* cubic SrMoO3 (Pm-3m): RPA@r2SCAN E_form -2.5 eV atom⁻¹ [measured: formation enthalpy -306 kcal/mol (298 K)]
* BaSrMn4O8 (P-31m): PBEsol E_form -2.0 eV atom⁻¹